DFT results

Q: What does r2SCAN ΔSCF on r2SCAN+rVV10 geometries give for a Zr atom (bonded to 4 O, and to 3 O of the surface) of intact adsorbed Zr(OMe)4 on hydroxylated (0001) surface of α-Al$_2$O$_3$ with a bridging OH density of 15.3 nm⁻² (coverage 0.73 per nm²) (remark: not checked against measurements; less sure for a transition metal in a compound)?
A: The core-level Zr 3d5/2 binding-energy shift (relative to Zr bonded to 4 O in gaseous Zr(OMe)4) is -1.41 eV, the initial-state part of the Zr 3d5/2 shift (relative to Zr bonded to 4 O in gaseous Zr(OMe)4) is -0.40 eV and the final-state (screening) part of the Zr 3d5/2 shift (relative to Zr bonded to 4 O in gaseous Zr(OMe)4) is -1.01 eV.

Task: estimate the r2SCAN ΔSCF on r2SCAN+rVV10 geometries result for a Zr atom (bonded to 4 N, and to 2 O of the surface) of intact adsorbed Zr(NEtMe)4 on clean m-ZrO$_2$($\bar{1}$11) (coverage 0.75 per nm²) (remark: not checked against measurements; less sure for a transition metal in a compound).
Answer: core-level Zr 3d5/2 binding-energy shift (relative to Zr bonded to 4 N in gaseous Zr(NEtMe)4) 0.53 eV, initial-state part of the Zr 3d5/2 shift (relative to Zr bonded to 4 N in gaseous Zr(NEtMe)4) 1.43 eV and final-state (screening) part of the Zr 3d5/2 shift (relative to Zr bonded to 4 N in gaseous Zr(NEtMe)4) -0.90 eV

Q: What does HSE06 ΔSCF on r2SCAN+rVV10 geometries give for a Zr atom (in C11H24N3Zr; bonded to 3 N and 5 C, and to O of the surface) of reacted ZrCp(NMe2)3 (turned into C11H24N3Zr (with H from the slab, on O)) on Si$_{0.5}$Ge$_{0.5}$(100) with Si–OH and Ge–H on every dimer, alternating sides along the dimer row (coverage 0.82 per nm²) (remark: not checked against measurements; one random arrangement of the alloy; other products may be lower; less sure, as electrons probably drifted into a level that the hole pulls down; less sure for a transition metal in a compound)?
A: The ΔE$_B$ Zr 3d5/2 relative to ZrCp(NMe2)3 in the gas phase, Zr with 3 N and 5 C neighbours is -0.26 eV.

Task: estimate the r2SCAN ΔSCF on r2SCAN+rVV10 geometries result for a Zr atom (in Cl3Zr; bonded to 3 Cl, and to 2 O of the surface) of reacted ZrCl4 (split into Cl3HOZr (with OH from the slab, on O) and Cl (on Ge)) on Ge(100)-(2×1) with one OH and one H coadsorbed on each dimer in a non-alternating arrangement along the row (coverage 0.78 per nm²) (remark: not checked against measurements; other products may be lower; less sure, as electrons probably drifted into a level that the hole pulls down; less sure for a transition metal in a compound).
Answer: Zr 3d5/2 binding energy shift relative to Zr bonded to 4 Cl in gas-phase ZrCl$_4$ -2.51 eV and electronic relaxation part of the zirconium 3d5/2 XPS shift, referenced to Zr attached to 4 Cl in ZrCl$_4$ vapour -1.40 eV

Q: What does PBEsol ΔSCF on r2SCAN+rVV10 geometries give for a Zr atom (in C9H17N2Zr; bonded to 2 N and 5 C, and to 3 O of the surface) of the adsorbed product of the step O-H* + ZrCp(NMe2)3 → O-Zr(C5H5)(NMe2)2* + HNMe2 on hydroxylated β-Ga$_2$O$_3$(010) surface with 5.8 terminal and 5.8 bridging OH groups per nm² (coverage 0.73 per nm²) (remark: not checked against measurements; the product may have lower forms; less sure for a transition metal in a compound)?
A: The ΔE$_B$ Zr 3d5/2 relative to ZrCp(NMe2)3 in the gas phase, Zr with 3 N and 5 C neighbours is 0.64 eV.